Calculated properties

Task: estimate the DFT-HSE06 result for an O vacancy with 2 Al in place of 2 Hf beside it near the interface of monoclinic HfO2(001) on amorphous SiO2 (z = 0.7 Å into m-HfO$_{2}$, with z = 0 at interface 1) (remark: one site in one model; a metastable level; this method missed its lab check).
Answer: transition level above valence band of monoclinic HfO2 (+2/+1) 1.39 eV, transition level above valence band of monoclinic HfO2 (+1/0) 1.21 eV and transition level above valence band of monoclinic HfO2 (-1/-2) 4.82 eV